crystal  symmetry  case  method  remark  result
CdHgMg₄S₂Te₃Se  Cm  2 + 2 superlattice  HSE  -  theoretical band gap 1.43 eV
Ca₂LaGeN  P4/mmm  -  HSE  doubtful: it includes the strain energy of another functional's geometry  enthalpy of formation -0.98 eV/atom
Zr-Ir-Sn compound ZrIr₂Sn  Cmcm  -  r²SCAN  -  DOS within ~0.4 eV of E_F 0.396 states/eV per atom
Pt-Ag-Au compound Pt₂Ag₅Au₅  Pmma  2 + 2 superlattice  EAM (force field)  -  mean atomic volume 16.5 Å³/atom